Computed values

| formula | symmetry | functional | result |
|---|---|---|---|
| CsAgZnTe2 | P21/c | r2SCAN+rVV10 | density 6.06 g/cm^3; energy relative to the most stable decomposition products 27 meV/atom; cohesive energy (E_coh) 2.81 eV/atom |
| KB5C | Pnma | HSE06 | computed E_g 1.87 eV |
| monoclinic SrMgZn4P4 | C2/m | evGW0 | computed E_g 1.32 eV |
| SrZrN2 | P4/nmm | r2SCAN | conduction-band density of states effective mass 1.09 m_0; electron effective mass in the lightest direction 0.25 m_0; energy separation to the next conduction band at the CBM 0.93 eV; DOS effective mass m_d* for holes 1.83 m_0; smallest principal effective mass of holes 0.48 m_0; effective hole mass m_h* along the direction of largest mass 4.82 m_0 |